Calculated properties

| Formula | Symmetry | System | Method | Result |
|---|---|---|---|---|
| lithium cadmium aluminum telluride (LiCdAlTe3) | C222 | - | HSE | calculated lowest direct bandgap 2.39 eV; bandgap calculated with spin–orbit coupling (SOC) 2.13 eV |
| GeSi4Cl2 | P-3m1 | - | r²SCAN+D4 | density 2.61 g/cc; energy relative to the most stable decomposition products 72 meV per atom |
| dinitrogen monoxide (N2O) | Pnma | - | optB86b-vdW | cell volume per atom 15.6 Å^3/atom |
| Bi2SeCl | R-3m | - | r²SCAN+rVV10 | net spin moment 0.00 μB per atom |
| potassium pyrovanadate (K4V2O7) | P2_12_12_1 | - | r²SCAN | electron self-trapping energy 0.90 eV; depth of the electron polaron state below the conduction band minimum 1.97 eV; self-trapping energy EST of an electron polaron on a metal or metalloid atom 0.90 eV |
| LiMgPtGa | P-3m1 | (0001) surface, slab: large | RPBE | RPBE-calculated hydrogen adsorption energy ΔE_H* -0.14 eV; RPBE-calculated adsorption energy E_ads for CH3 1.12 eV; RPBE-calculated ΔE_ads(H) − ΔE_ads(CH3) -1.27 eV |
| ordered Mg0.2Cd0.4Zn0.4Se | I-4m2 | - | HSE | calculated band gap 2.09 eV |
| (221)-oriented LiVO4H2 surface | P1 | - | r²SCAN+rVV10 | surface energy γ 0.39 J m⁻² |
| SnTi3Pb2SrBa5O18 | Cm | - | r²SCAN | cell volume per atom 13.9 Å^3/atom |
| Cu3Cr2IrO6 | C2/m | - | r²SCAN | incompressibility 177 GPa |
| Zr2SnN4 | Fd-3m | - | r²SCAN+rVV10 | density 6.29 g/cc; energy relative to the most stable decomposition products 53 meV per atom; cohesive energy Ec 6.15 eV/atom; density of states at the Fermi energy 0.01 per eV per atom |
| GaScSrSiO6 | P2_1/c | - | HSE | calculated lowest direct bandgap 6.27 eV; bandgap calculated with spin–orbit coupling (SOC) 6.26 eV |